Compound & Case & Functional & Remark & Isotropic component of the tin-119 hyperfine tensor [MHz] & Anisotropic ¹¹⁹Sn hyperfine coupling constant b (A∥ = a + 2b) [MHz] \\
\hline
rutile tin dioxide & substitutional copper impurity at the tin site (Cu$_{\mathrm{Sn}}$), charge 0, spin 3/2, about C2v symmetry, nucleus: Sn with 6 O at 2.05 to 2.08 Å, 3.58 Å from the atom with the most spin, mean of 2 alike & HSE06 & the ground state is unsure; the isotropic part lacks core polarization & 14.3 & -1.88 \\